First-principles data

When tetragonal RuCoAl₂ in P4/mmm (+2.25% shear, axes [110] and [001]) is calculated with r²SCAN, the min. optical phonon freq. at Γ (imag. as negative) is 186.6 cm-1.